Computed values

## AlLa₅Mg₄ [P4/mmm, no. 123], neutral Mg-on-Al antisite defect, 40-site supercell
r2SCAN+D3(BJ)-ATM+SOC results
density of states within about 0.4 eV of the Fermi energy: 0.942 states/eV per atom